rev-vdW-DF2 gives CH3OH* → CH2OH* + H* on Ru(0001) with 0.6 p-cymene molecules per nm² preadsorbed (1.59 nm² cell, cymene: p-cymene) (remark: this method missed its lab check on clean surfaces' barriers; any barrier to entering the layer is left out) an ETS relative to the gas-phase reactant of -0.01 eV.
RPBE//rev-vdW-DF2 gives the reaction HCOOH* → HCOO* + H* on Rh(211) precovered with 2.8 CH2CHCH2 per nm² (1.07 nm² cell) (remark: any barrier to entering the layer is left out) an ETS relative to the gas-phase reactant of 0.69 eV.
optB88-vdW//rev-vdW-DF2 predicts that MoOCl3* → MoOCl2* + Cl* on Mo(110) already carrying 10.7 × 10¹⁴ H adatoms/cm² (cell cross-section 1.12 nm^2) (remark: the same calculation in rev-vdW-DF2 missed its lab check on clean surfaces' barriers; the barrier may be too low, as DFT didn't follow the whole path) has an ETS relative to the gas-phase reactant of -4.00 eV and a transition-state energy relative to that on the clean surface, both referenced to the gas phase of 1.11 eV.